Relaxed structures from a DFT study of an adlayer of CN on Rh(100)

They can include metastable forms and reference structures, such as a clean host or a free molecule. Learned potentials proposed many of the starting structures, and made any amorphous part.

A slab (C8N8Rh80), relaxed in rev-vdW-DF2 with the first 48 atoms held:
96
Lattice="10.7803 0 0 0 10.7803 0 0 0 25" pbc="T T F"
Rh 0 0 6
Rh 2.695 0 6
Rh 5.39 0 6
Rh 8.085 0 6
Rh 0 2.695 6
Rh 2.695 2.695 6
Rh 5.39 2.695 6
Rh 8.085 2.695 6
Rh 0 5.39 6
Rh 2.695 5.39 6
Rh 5.39 5.39 6
Rh 8.085 5.39 6
Rh 0 8.085 6
Rh 2.695 8.085 6
Rh 5.39 8.085 6
Rh 8.085 8.085 6
Rh 1.347 1.347 7.906
Rh 4.043 1.347 7.906
Rh 6.738 1.347 7.906
Rh 9.433 1.347 7.906
Rh 1.347 4.043 7.906
Rh 4.043 4.043 7.906
Rh 6.738 4.043 7.906
Rh 9.433 4.043 7.906
Rh 1.347 6.738 7.906
Rh 4.043 6.738 7.906
Rh 6.738 6.738 7.906
Rh 9.433 6.738 7.906
Rh 1.347 9.433 7.906
Rh 4.043 9.433 7.906
Rh 6.738 9.433 7.906
Rh 9.433 9.433 7.906
Rh 0 0 9.811
Rh 2.695 0 9.811
Rh 5.39 0 9.811
Rh 8.085 0 9.811
Rh 0 2.695 9.811
Rh 2.695 2.695 9.811
Rh 5.39 2.695 9.811
Rh 8.085 2.695 9.811
Rh 0 5.39 9.811
Rh 2.695 5.39 9.811
Rh 5.39 5.39 9.811
Rh 8.085 5.39 9.811
Rh 0 8.085 9.811
Rh 2.695 8.085 9.811
Rh 5.39 8.085 9.811
Rh 8.085 8.085 9.811
Rh 1.361 1.347 11.732
Rh 4.043 1.347 11.696
Rh 6.757 1.347 11.744
Rh 9.432 1.347 11.699
Rh 1.339 4.042 11.696
Rh 6.721 4.041 11.7
Rh 4.039 4.056 11.71
Rh 1.358 6.738 11.727
Rh 4.04 6.738 11.7
Rh 6.749 6.738 11.73
Rh 9.428 6.738 11.693
Rh 1.339 9.433 11.696
Rh 4.039 9.419 11.71
Rh 6.721 9.434 11.699
Rh 9.429 4.027 11.754
Rh 9.429 9.449 11.754
Rh 2.66 0.016 13.672
Rh 2.66 2.679 13.672
Rh 5.351 2.697 13.671
Rh 8.052 2.705 13.706
Rh 10.752 2.711 13.682
Rh 2.655 5.404 13.675
Rh 5.342 5.367 13.675
Rh 8.037 5.417 13.667
Rh 10.744 5.38 13.667
Rh 2.655 8.072 13.675
Rh 5.342 8.108 13.675
Rh 8.037 8.059 13.667
Rh 10.744 8.096 13.667
Rh 5.351 10.778 13.671
Rh 8.052 10.771 13.706
Rh 10.752 10.765 13.682
C 1.527 1.347 14.697
C 4.253 4.02 14.719
C 9.643 4.052 14.704
C 1.54 6.738 14.702
C 6.904 6.738 14.696
C 9.643 9.423 14.704
C 4.253 9.455 14.719
C 6.351 1.347 14.759
N 7.511 1.347 15.247
N 0.422 1.347 15.3
N 3.124 4.042 15.278
N 8.526 4.099 15.28
N 0.424 6.738 15.283
N 5.796 6.738 15.292
N 3.124 9.433 15.278
N 8.526 9.376 15.28

A slab (C8N8Rh80), relaxed in rev-vdW-DF2 with the first 48 atoms held:
96
Lattice="10.7803 0 0 0 10.7803 0 0 0 25" pbc="T T F"
Rh 0 0 6
Rh 2.695 0 6
Rh 5.39 0 6
Rh 8.085 0 6
Rh 0 2.695 6
Rh 2.695 2.695 6
Rh 5.39 2.695 6
Rh 8.085 2.695 6
Rh 0 5.39 6
Rh 2.695 5.39 6
Rh 5.39 5.39 6
Rh 8.085 5.39 6
Rh 0 8.085 6
Rh 2.695 8.085 6
Rh 5.39 8.085 6
Rh 8.085 8.085 6
Rh 1.347 1.347 7.906
Rh 4.043 1.347 7.906
Rh 6.738 1.347 7.906
Rh 9.433 1.347 7.906
Rh 1.347 4.043 7.906
Rh 4.043 4.043 7.906
Rh 6.738 4.043 7.906
Rh 9.433 4.043 7.906
Rh 1.347 6.738 7.906
Rh 4.043 6.738 7.906
Rh 6.738 6.738 7.906
Rh 9.433 6.738 7.906
Rh 1.347 9.433 7.906
Rh 4.043 9.433 7.906
Rh 6.738 9.433 7.906
Rh 9.433 9.433 7.906
Rh 0 0 9.811
Rh 2.695 0 9.811
Rh 5.39 0 9.811
Rh 8.085 0 9.811
Rh 0 2.695 9.811
Rh 2.695 2.695 9.811
Rh 5.39 2.695 9.811
Rh 8.085 2.695 9.811
Rh 0 5.39 9.811
Rh 2.695 5.39 9.811
Rh 5.39 5.39 9.811
Rh 8.085 5.39 9.811
Rh 0 8.085 9.811
Rh 2.695 8.085 9.811
Rh 5.39 8.085 9.811
Rh 8.085 8.085 9.811
Rh 4.051 1.339 11.705
Rh 9.431 1.335 11.695
Rh 1.357 1.361 11.744
Rh 6.744 1.357 11.732
Rh 1.348 4.025 11.702
Rh 6.739 4.033 11.694
Rh 9.436 4.047 11.732
Rh 1.352 6.747 11.73
Rh 4.044 6.728 11.695
Rh 6.741 6.746 11.723
Rh 9.437 6.725 11.696
Rh 1.346 9.431 11.698
Rh 4.043 9.44 11.732
Rh 6.736 9.426 11.694
Rh 9.416 9.421 11.703
Rh 4.028 4.032 11.761
Rh 10.754 10.735 13.642
Rh 0.016 2.636 13.69
Rh 8.081 2.643 13.678
Rh 5.435 2.651 13.675
Rh 2.707 5.341 13.683
Rh 8.106 5.339 13.669
Rh 10.772 5.339 13.673
Rh 5.391 5.359 13.658
Rh 0.018 8.043 13.673
Rh 2.678 8.041 13.68
Rh 5.414 8.039 13.672
Rh 8.078 8.036 13.672
Rh 2.716 10.72 13.677
Rh 5.388 10.729 13.674
Rh 8.102 10.724 13.671
Rh 2.717 2.637 13.765
C 1.048 1.228 14.71
C 6.75 1.516 14.704
C 9.439 4.228 14.699
C 4.073 4.289 14.706
C 1.346 6.907 14.697
C 6.75 6.921 14.702
C 4.066 9.592 14.689
C 9.447 9.613 14.702
N 6.747 0.404 15.294
N 2.162 1.227 15.29
N 9.438 3.12 15.297
N 4.131 3.176 15.287
N 1.341 5.801 15.298
N 6.749 5.805 15.283
N 4.05 8.486 15.29
N 9.436 8.499 15.287

A slab (C8N8Rh80), relaxed in rev-vdW-DF2 with the first 48 atoms held:
96
Lattice="10.7803 0 0 0 10.7803 0 0 0 25" pbc="T T F"
Rh 0 0 6
Rh 2.695 0 6
Rh 5.39 0 6
Rh 8.085 0 6
Rh 0 2.695 6
Rh 2.695 2.695 6
Rh 5.39 2.695 6
Rh 8.085 2.695 6
Rh 0 5.39 6
Rh 2.695 5.39 6
Rh 5.39 5.39 6
Rh 8.085 5.39 6
Rh 0 8.085 6
Rh 2.695 8.085 6
Rh 5.39 8.085 6
Rh 8.085 8.085 6
Rh 1.347 1.347 7.906
Rh 4.043 1.347 7.906
Rh 6.738 1.347 7.906
Rh 9.433 1.347 7.906
Rh 1.347 4.043 7.906
Rh 4.043 4.043 7.906
Rh 6.738 4.043 7.906
Rh 9.433 4.043 7.906
Rh 1.347 6.738 7.906
Rh 4.043 6.738 7.906
Rh 6.738 6.738 7.906
Rh 9.433 6.738 7.906
Rh 1.347 9.433 7.906
Rh 4.043 9.433 7.906
Rh 6.738 9.433 7.906
Rh 9.433 9.433 7.906
Rh 0 0 9.811
Rh 2.695 0 9.811
Rh 5.39 0 9.811
Rh 8.085 0 9.811
Rh 0 2.695 9.811
Rh 2.695 2.695 9.811
Rh 5.39 2.695 9.811
Rh 8.085 2.695 9.811
Rh 0 5.39 9.811
Rh 2.695 5.39 9.811
Rh 5.39 5.39 9.811
Rh 8.085 5.39 9.811
Rh 0 8.085 9.811
Rh 2.695 8.085 9.811
Rh 5.39 8.085 9.811
Rh 8.085 8.085 9.811
Rh 1.347 1.317 11.729
Rh 4.043 1.347 11.696
Rh 9.433 1.347 11.696
Rh 6.738 1.378 11.729
Rh 1.347 4.043 11.698
Rh 4.012 4.043 11.729
Rh 6.738 4.043 11.698
Rh 9.463 4.043 11.729
Rh 4.043 6.738 11.696
Rh 6.738 6.707 11.729
Rh 9.433 6.737 11.696
Rh 1.348 6.768 11.729
Rh 1.347 9.433 11.698
Rh 4.073 9.433 11.729
Rh 6.738 9.433 11.698
Rh 9.402 9.433 11.729
Rh 0.01 0.016 13.68
Rh 2.684 0.016 13.68
Rh 2.711 2.706 13.68
Rh 5.401 2.679 13.68
Rh 8.075 2.679 13.68
Rh 10.764 2.705 13.68
Rh 2.711 5.38 13.68
Rh 5.401 5.406 13.68
Rh 8.075 5.406 13.68
Rh 10.765 5.38 13.68
Rh 0.011 8.069 13.68
Rh 2.685 8.069 13.68
Rh 5.374 8.096 13.68
Rh 8.101 8.096 13.68
Rh 5.374 10.77 13.68
Rh 8.101 10.77 13.68
C 1.348 1.152 14.681
C 6.738 1.544 14.681
C 3.846 4.043 14.68
C 9.629 4.043 14.681
C 6.738 6.541 14.681
C 1.348 6.934 14.681
C 4.239 9.433 14.681
C 9.237 9.433 14.681
N 6.737 0.449 15.3
N 1.347 2.247 15.3
N 4.941 4.043 15.299
N 8.534 4.043 15.3
N 1.348 5.839 15.3
N 6.738 7.636 15.3
N 3.144 9.433 15.299
N 10.332 9.433 15.3

A slab (C9N9Rh80), relaxed in rev-vdW-DF2 with the first 48 atoms held:
98
Lattice="10.7803 0 0 0 10.7803 0 0 0 25" pbc="T T F"
Rh 0 0 6
Rh 2.695 0 6
Rh 5.39 0 6
Rh 8.085 0 6
Rh 0 2.695 6
Rh 2.695 2.695 6
Rh 5.39 2.695 6
Rh 8.085 2.695 6
Rh 0 5.39 6
Rh 2.695 5.39 6
Rh 5.39 5.39 6
Rh 8.085 5.39 6
Rh 0 8.085 6
Rh 2.695 8.085 6
Rh 5.39 8.085 6
Rh 8.085 8.085 6
Rh 1.347 1.347 7.906
Rh 4.043 1.347 7.906
Rh 6.738 1.347 7.906
Rh 9.433 1.347 7.906
Rh 1.347 4.043 7.906
Rh 4.043 4.043 7.906
Rh 6.738 4.043 7.906
Rh 9.433 4.043 7.906
Rh 1.347 6.738 7.906
Rh 4.043 6.738 7.906
Rh 6.738 6.738 7.906
Rh 9.433 6.738 7.906
Rh 1.347 9.433 7.906
Rh 4.043 9.433 7.906
Rh 6.738 9.433 7.906
Rh 9.433 9.433 7.906
Rh 0 0 9.811
Rh 2.695 0 9.811
Rh 5.39 0 9.811
Rh 8.085 0 9.811
Rh 0 2.695 9.811
Rh 2.695 2.695 9.811
Rh 5.39 2.695 9.811
Rh 8.085 2.695 9.811
Rh 0 5.39 9.811
Rh 2.695 5.39 9.811
Rh 5.39 5.39 9.811
Rh 8.085 5.39 9.811
Rh 0 8.085 9.811
Rh 2.695 8.085 9.811
Rh 5.39 8.085 9.811
Rh 8.085 8.085 9.811
Rh 1.329 1.346 11.722
Rh 4.002 1.333 11.716
Rh 9.466 1.349 11.721
Rh 6.761 1.362 11.708
Rh 1.355 4.038 11.701
Rh 4.044 4.022 11.716
Rh 6.723 4.042 11.682
Rh 9.449 4.059 11.707
Rh 1.361 6.746 11.739
Rh 4.028 6.74 11.697
Rh 9.424 6.74 11.694
Rh 1.346 9.438 11.68
Rh 4.074 9.424 11.73
Rh 6.736 9.449 11.683
Rh 9.426 9.402 11.733
Rh 6.703 6.737 11.755
Rh 8.043 0.061 13.636
Rh 10.745 5.373 13.633
Rh 2.725 0.043 13.691
Rh 5.393 0.035 13.675
Rh 10.749 0.101 13.721
Rh 2.679 2.671 13.701
Rh 5.352 2.711 13.665
Rh 8.051 2.711 13.658
Rh 10.74 2.7 13.694
Rh 2.68 5.386 13.667
Rh 5.382 5.392 13.673
Rh 8.041 5.405 13.663
Rh 5.369 8.104 13.696
Rh 8.065 8.111 13.661
Rh 2.613 8.05 13.788
Rh 10.703 8.106 13.82
C 9.576 4.065 14.632
C 1.297 9.381 14.597
C 6.939 1.406 14.686
C 4.001 3.812 14.684
C 6.696 6.512 14.701
C 9.305 9.253 14.735
C 4.098 9.729 14.7
C 1.537 6.597 14.758
N 5.849 1.384 15.309
C 1.488 2.617 15.265
N 8.501 4.063 15.291
N 4.04 4.915 15.288
N 0.417 6.612 15.329
N 6.762 7.616 15.292
N 4.028 8.623 15.293
N 1.379 10.433 15.296
N 9.29 10.386 15.279
N 0.857 2.643 16.268

A slab (C9N9Rh80), relaxed in rev-vdW-DF2 with the first 48 atoms held:
98
Lattice="10.7803 0 0 0 10.7803 0 0 0 25" pbc="T T F"
Rh 0 0 6
Rh 2.695 0 6
Rh 5.39 0 6
Rh 8.085 0 6
Rh 0 2.695 6
Rh 2.695 2.695 6
Rh 5.39 2.695 6
Rh 8.085 2.695 6
Rh 0 5.39 6
Rh 2.695 5.39 6
Rh 5.39 5.39 6
Rh 8.085 5.39 6
Rh 0 8.085 6
Rh 2.695 8.085 6
Rh 5.39 8.085 6
Rh 8.085 8.085 6
Rh 1.347 1.347 7.906
Rh 4.043 1.347 7.906
Rh 6.738 1.347 7.906
Rh 9.433 1.347 7.906
Rh 1.347 4.043 7.906
Rh 4.043 4.043 7.906
Rh 6.738 4.043 7.906
Rh 9.433 4.043 7.906
Rh 1.347 6.738 7.906
Rh 4.043 6.738 7.906
Rh 6.738 6.738 7.906
Rh 9.433 6.738 7.906
Rh 1.347 9.433 7.906
Rh 4.043 9.433 7.906
Rh 6.738 9.433 7.906
Rh 9.433 9.433 7.906
Rh 0 0 9.811
Rh 2.695 0 9.811
Rh 5.39 0 9.811
Rh 8.085 0 9.811
Rh 0 2.695 9.811
Rh 2.695 2.695 9.811
Rh 5.39 2.695 9.811
Rh 8.085 2.695 9.811
Rh 0 5.39 9.811
Rh 2.695 5.39 9.811
Rh 5.39 5.39 9.811
Rh 8.085 5.39 9.811
Rh 0 8.085 9.811
Rh 2.695 8.085 9.811
Rh 5.39 8.085 9.811
Rh 8.085 8.085 9.811
Rh 1.332 1.344 11.719
Rh 4.005 1.333 11.716
Rh 6.766 1.358 11.703
Rh 9.47 1.351 11.718
Rh 1.353 4.038 11.701
Rh 4.044 4.022 11.715
Rh 6.72 4.044 11.683
Rh 9.434 4.078 11.728
Rh 1.363 6.745 11.745
Rh 4.025 6.741 11.697
Rh 9.436 6.744 11.698
Rh 1.345 9.434 11.683
Rh 4.058 9.438 11.701
Rh 6.733 9.436 11.682
Rh 9.428 9.403 11.729
Rh 6.709 6.729 11.757
Rh 8.046 0.05 13.635
Rh 8.051 2.697 13.648
Rh 10.755 5.373 13.644
Rh 2.74 0.033 13.694
Rh 5.401 0.015 13.662
Rh 10.762 0.105 13.721
Rh 2.676 2.663 13.695
Rh 5.353 2.702 13.661
Rh 10.759 2.698 13.683
Rh 2.681 5.383 13.671
Rh 5.378 5.394 13.683
Rh 8.059 5.39 13.697
Rh 5.37 8.077 13.662
Rh 8.066 8.122 13.662
Rh 2.634 8.051 13.805
Rh 10.719 8.114 13.823
C 9.603 4.044 14.644
C 1.311 9.379 14.609
C 6.937 1.396 14.676
C 4.001 3.791 14.682
C 6.488 6.743 14.691
C 9.324 9.262 14.731
C 4.12 9.702 14.693
C 1.554 6.601 14.769
N 5.849 1.371 15.303
C 1.481 2.626 15.276
N 8.519 3.995 15.284
N 4.047 4.894 15.287
N 0.429 6.617 15.329
N 7.59 6.8 15.287
N 4.094 8.609 15.315
N 1.391 10.439 15.297
N 9.302 10.394 15.278
N 0.961 2.664 16.339

A slab (C9N9Rh80), relaxed in rev-vdW-DF2 with the first 48 atoms held:
98
Lattice="10.7803 0 0 0 10.7803 0 0 0 25" pbc="T T F"
Rh 0 0 6
Rh 2.695 0 6
Rh 5.39 0 6
Rh 8.085 0 6
Rh 0 2.695 6
Rh 2.695 2.695 6
Rh 5.39 2.695 6
Rh 8.085 2.695 6
Rh 0 5.39 6
Rh 2.695 5.39 6
Rh 5.39 5.39 6
Rh 8.085 5.39 6
Rh 0 8.085 6
Rh 2.695 8.085 6
Rh 5.39 8.085 6
Rh 8.085 8.085 6
Rh 1.347 1.347 7.906
Rh 4.043 1.347 7.906
Rh 6.738 1.347 7.906
Rh 9.433 1.347 7.906
Rh 1.347 4.043 7.906
Rh 4.043 4.043 7.906
Rh 6.738 4.043 7.906
Rh 9.433 4.043 7.906
Rh 1.347 6.738 7.906
Rh 4.043 6.738 7.906
Rh 6.738 6.738 7.906
Rh 9.433 6.738 7.906
Rh 1.347 9.433 7.906
Rh 4.043 9.433 7.906
Rh 6.738 9.433 7.906
Rh 9.433 9.433 7.906
Rh 0 0 9.811
Rh 2.695 0 9.811
Rh 5.39 0 9.811
Rh 8.085 0 9.811
Rh 0 2.695 9.811
Rh 2.695 2.695 9.811
Rh 5.39 2.695 9.811
Rh 8.085 2.695 9.811
Rh 0 5.39 9.811
Rh 2.695 5.39 9.811
Rh 5.39 5.39 9.811
Rh 8.085 5.39 9.811
Rh 0 8.085 9.811
Rh 2.695 8.085 9.811
Rh 5.39 8.085 9.811
Rh 8.085 8.085 9.811
Rh 4.01 1.337 11.715
Rh 6.754 1.348 11.676
Rh 9.461 1.343 11.717
Rh 1.333 1.352 11.718
Rh 1.352 4.047 11.71
Rh 4.05 4.035 11.709
Rh 6.74 4.049 11.682
Rh 9.443 4.062 11.738
Rh 4.033 6.745 11.697
Rh 9.43 6.746 11.701
Rh 1.35 9.442 11.681
Rh 4.06 9.413 11.708
Rh 6.739 9.442 11.681
Rh 9.435 9.409 11.735
Rh 1.346 6.734 11.772
Rh 6.712 6.744 11.755
Rh 5.419 0.051 13.637
Rh 8.036 0.055 13.631
Rh 5.384 2.723 13.646
Rh 8.082 2.712 13.638
Rh 2.756 0.07 13.697
Rh 10.76 0.122 13.732
Rh 0.018 2.708 13.694
Rh 2.707 2.689 13.673
Rh 2.702 5.398 13.678
Rh 5.396 5.404 13.67
Rh 8.044 5.409 13.657
Rh 10.745 5.423 13.723
Rh 5.385 8.115 13.692
Rh 8.08 8.126 13.664
Rh 2.659 8.095 13.781
Rh 10.727 8.145 13.82
C 1.325 9.426 14.588
C 6.708 1.149 14.708
C 9.425 3.735 14.695
C 4.041 3.796 14.685
C 6.726 6.499 14.712
C 9.321 9.271 14.739
C 4.155 9.819 14.745
C 1.656 6.663 14.776
N 6.739 2.27 15.275
C 1.28 2.727 15.28
N 4.062 4.905 15.281
N 9.327 4.857 15.251
N 0.527 6.709 15.321
N 6.771 7.615 15.282
N 4.069 8.683 15.278
N 9.302 10.414 15.267
N 1.403 10.474 15.297
N 1.532 2.786 16.434

A slab (C10N10Rh80), relaxed in rev-vdW-DF2 with the first 48 atoms held:
100
Lattice="10.7803 0 0 0 10.7803 0 0 0 25" pbc="T T F"
Rh 0 0 6
Rh 2.695 0 6
Rh 5.39 0 6
Rh 8.085 0 6
Rh 0 2.695 6
Rh 2.695 2.695 6
Rh 5.39 2.695 6
Rh 8.085 2.695 6
Rh 0 5.39 6
Rh 2.695 5.39 6
Rh 5.39 5.39 6
Rh 8.085 5.39 6
Rh 0 8.085 6
Rh 2.695 8.085 6
Rh 5.39 8.085 6
Rh 8.085 8.085 6
Rh 1.347 1.347 7.906
Rh 4.043 1.347 7.906
Rh 6.738 1.347 7.906
Rh 9.433 1.347 7.906
Rh 1.347 4.043 7.906
Rh 4.043 4.043 7.906
Rh 6.738 4.043 7.906
Rh 9.433 4.043 7.906
Rh 1.347 6.738 7.906
Rh 4.043 6.738 7.906
Rh 6.738 6.738 7.906
Rh 9.433 6.738 7.906
Rh 1.347 9.433 7.906
Rh 4.043 9.433 7.906
Rh 6.738 9.433 7.906
Rh 9.433 9.433 7.906
Rh 0 0 9.811
Rh 2.695 0 9.811
Rh 5.39 0 9.811
Rh 8.085 0 9.811
Rh 0 2.695 9.811
Rh 2.695 2.695 9.811
Rh 5.39 2.695 9.811
Rh 8.085 2.695 9.811
Rh 0 5.39 9.811
Rh 2.695 5.39 9.811
Rh 5.39 5.39 9.811
Rh 8.085 5.39 9.811
Rh 0 8.085 9.811
Rh 2.695 8.085 9.811
Rh 5.39 8.085 9.811
Rh 8.085 8.085 9.811
Rh 9.429 1.345 11.733
Rh 1.349 1.355 11.68
Rh 4.043 1.353 11.727
Rh 6.737 1.351 11.687
Rh 1.349 4.03 11.703
Rh 4.043 4.038 11.685
Rh 6.738 4.031 11.703
Rh 9.434 4.042 11.683
Rh 4.043 6.737 11.684
Rh 9.434 6.733 11.684
Rh 4.044 9.413 11.74
Rh 9.43 9.419 11.744
Rh 1.348 9.457 11.703
Rh 6.74 9.457 11.706
Rh 1.349 6.75 11.763
Rh 6.739 6.752 11.764
Rh 0.007 5.389 13.648
Rh 2.692 5.393 13.643
Rh 5.396 5.399 13.644
Rh 8.079 5.395 13.649
Rh 0.019 0.058 13.672
Rh 2.684 0.056 13.678
Rh 5.386 0.062 13.695
Rh 8.113 0.063 13.699
Rh 0.006 2.678 13.686
Rh 2.7 2.676 13.674
Rh 5.391 2.682 13.671
Rh 8.081 2.686 13.68
Rh 0.006 8.089 13.679
Rh 2.695 8.095 13.685
Rh 5.395 8.104 13.687
Rh 8.086 8.095 13.684
C 4.046 3.787 14.655
C 9.434 3.778 14.67
C 1.351 6.421 14.716
C 6.737 6.436 14.715
C 9.473 9.746 14.652
C 4.031 9.762 14.672
N 4.044 4.917 15.22
N 9.433 4.912 15.227
N 4.04 8.627 15.223
N 9.44 8.616 15.214
C 6.574 0.003 15.251
C 1.252 2.892 15.256
C 6.813 2.924 15.251
N 1.348 7.552 15.252
N 6.741 7.564 15.257
C 1.448 10.727 15.27
N 7.272 10.716 16.207
N 1.557 3.116 16.378
N 6.587 3.159 16.389
N 1.145 10.606 16.407

A slab (C10N10Rh80), relaxed in rev-vdW-DF2 with the first 48 atoms held:
100
Lattice="10.7803 0 0 0 10.7803 0 0 0 25" pbc="T T F"
Rh 0 0 6
Rh 2.695 0 6
Rh 5.39 0 6
Rh 8.085 0 6
Rh 0 2.695 6
Rh 2.695 2.695 6
Rh 5.39 2.695 6
Rh 8.085 2.695 6
Rh 0 5.39 6
Rh 2.695 5.39 6
Rh 5.39 5.39 6
Rh 8.085 5.39 6
Rh 0 8.085 6
Rh 2.695 8.085 6
Rh 5.39 8.085 6
Rh 8.085 8.085 6
Rh 1.347 1.347 7.906
Rh 4.043 1.347 7.906
Rh 6.738 1.347 7.906
Rh 9.433 1.347 7.906
Rh 1.347 4.043 7.906
Rh 4.043 4.043 7.906
Rh 6.738 4.043 7.906
Rh 9.433 4.043 7.906
Rh 1.347 6.738 7.906
Rh 4.043 6.738 7.906
Rh 6.738 6.738 7.906
Rh 9.433 6.738 7.906
Rh 1.347 9.433 7.906
Rh 4.043 9.433 7.906
Rh 6.738 9.433 7.906
Rh 9.433 9.433 7.906
Rh 0 0 9.811
Rh 2.695 0 9.811
Rh 5.39 0 9.811
Rh 8.085 0 9.811
Rh 0 2.695 9.811
Rh 2.695 2.695 9.811
Rh 5.39 2.695 9.811
Rh 8.085 2.695 9.811
Rh 0 5.39 9.811
Rh 2.695 5.39 9.811
Rh 5.39 5.39 9.811
Rh 8.085 5.39 9.811
Rh 0 8.085 9.811
Rh 2.695 8.085 9.811
Rh 5.39 8.085 9.811
Rh 8.085 8.085 9.811
Rh 4.043 1.347 11.722
Rh 6.735 1.344 11.688
Rh 9.433 1.347 11.745
Rh 1.35 1.351 11.688
Rh 1.345 4.022 11.707
Rh 4.024 4.047 11.711
Rh 6.734 4.027 11.698
Rh 9.457 4.043 11.716
Rh 4.043 6.738 11.683
Rh 9.433 6.738 11.681
Rh 1.351 9.448 11.698
Rh 4.061 9.428 11.711
Rh 9.408 9.432 11.716
Rh 6.74 9.453 11.707
Rh 1.349 6.726 11.76
Rh 6.736 6.749 11.76
Rh 5.402 5.403 13.644
Rh 8.062 5.405 13.636
Rh 0.022 8.07 13.636
Rh 2.682 8.072 13.644
Rh 0.04 0.021 13.673
Rh 2.695 0.025 13.662
Rh 5.38 0.047 13.703
Rh 8.138 0.048 13.719
Rh 2.704 2.648 13.703
Rh 10.727 2.647 13.719
Rh 5.389 2.67 13.662
Rh 8.044 2.674 13.674
Rh 2.701 5.373 13.681
Rh 10.766 5.379 13.685
Rh 5.383 8.102 13.681
Rh 8.099 8.096 13.685
C 9.364 3.783 14.647
C 9.501 9.691 14.647
C 4.055 3.764 14.661
C 6.732 6.46 14.708
C 1.352 7.016 14.708
C 4.029 9.711 14.661
C 6.571 0.012 15.241
C 1.514 2.683 15.241
N 4.088 4.894 15.224
N 9.382 4.909 15.222
N 3.997 8.581 15.224
N 9.483 8.566 15.222
C 6.766 2.923 15.256
N 1.345 5.893 15.261
N 6.739 7.582 15.261
C 1.323 10.551 15.255
N 0.723 2.731 16.127
N 7.363 10.745 16.126
N 6.617 3.17 16.404
N 1.46 10.302 16.404

A slab (C10N10Rh80), relaxed in rev-vdW-DF2 with the first 48 atoms held:
100
Lattice="10.7803 0 0 0 10.7803 0 0 0 25" pbc="T T F"
Rh 0 0 6
Rh 2.695 0 6
Rh 5.39 0 6
Rh 8.085 0 6
Rh 0 2.695 6
Rh 2.695 2.695 6
Rh 5.39 2.695 6
Rh 8.085 2.695 6
Rh 0 5.39 6
Rh 2.695 5.39 6
Rh 5.39 5.39 6
Rh 8.085 5.39 6
Rh 0 8.085 6
Rh 2.695 8.085 6
Rh 5.39 8.085 6
Rh 8.085 8.085 6
Rh 1.347 1.347 7.906
Rh 4.043 1.347 7.906
Rh 6.738 1.347 7.906
Rh 9.433 1.347 7.906
Rh 1.347 4.043 7.906
Rh 4.043 4.043 7.906
Rh 6.738 4.043 7.906
Rh 9.433 4.043 7.906
Rh 1.347 6.738 7.906
Rh 4.043 6.738 7.906
Rh 6.738 6.738 7.906
Rh 9.433 6.738 7.906
Rh 1.347 9.433 7.906
Rh 4.043 9.433 7.906
Rh 6.738 9.433 7.906
Rh 9.433 9.433 7.906
Rh 0 0 9.811
Rh 2.695 0 9.811
Rh 5.39 0 9.811
Rh 8.085 0 9.811
Rh 0 2.695 9.811
Rh 2.695 2.695 9.811
Rh 5.39 2.695 9.811
Rh 8.085 2.695 9.811
Rh 0 5.39 9.811
Rh 2.695 5.39 9.811
Rh 5.39 5.39 9.811
Rh 8.085 5.39 9.811
Rh 0 8.085 9.811
Rh 2.695 8.085 9.811
Rh 5.39 8.085 9.811
Rh 8.085 8.085 9.811
Rh 4.045 1.347 11.73
Rh 9.434 1.347 11.73
Rh 1.345 1.352 11.686
Rh 6.735 1.352 11.686
Rh 1.349 4.031 11.704
Rh 4.041 4.041 11.684
Rh 6.739 4.031 11.703
Rh 9.431 4.041 11.683
Rh 4.041 6.736 11.683
Rh 9.431 6.736 11.683
Rh 4.044 9.419 11.742
Rh 9.434 9.42 11.743
Rh 1.341 9.457 11.703
Rh 6.731 9.457 11.703
Rh 1.346 6.752 11.763
Rh 6.736 6.751 11.762
Rh 0.006 5.396 13.645
Rh 2.691 5.397 13.647
Rh 5.397 5.395 13.645
Rh 8.081 5.397 13.647
Rh 2.664 0.063 13.695
Rh 5.349 0.064 13.692
Rh 8.054 0.063 13.697
Rh 10.739 0.064 13.694
Rh 0.014 2.686 13.679
Rh 2.702 2.683 13.671
Rh 5.403 2.686 13.681
Rh 8.093 2.683 13.671
Rh 2.685 8.097 13.677
Rh 5.387 8.095 13.685
Rh 8.075 8.097 13.677
Rh 10.777 8.096 13.685
C 4.05 3.779 14.666
C 9.442 3.78 14.665
C 1.347 6.432 14.715
C 6.737 6.432 14.715
C 4 9.739 14.653
C 9.389 9.739 14.655
C 1.307 2.931 15.25
N 4.041 4.913 15.223
N 9.431 4.914 15.223
N 4.04 8.611 15.218
N 9.43 8.61 15.219
C 1.489 0.006 15.262
C 6.872 0.004 15.262
C 6.686 2.93 15.251
N 1.343 7.562 15.255
N 6.734 7.561 15.254
N 0.819 10.717 16.237
N 6.197 10.719 16.234
N 1.457 3.176 16.398
N 6.869 3.172 16.395
